Rh₆Zn₅Sn [Cmmm] was studied in r²SCAN, where its C11 equals 324 GPa, its C12 equals 106 GPa, its C13 equals 153 GPa, its C22 equals 321 GPa, its C23 equals 153 GPa and its C33 equals 279 GPa. Within r²SCAN, Y₄RuIr [C2/c] is found to have a C46 of 1.3 GPa.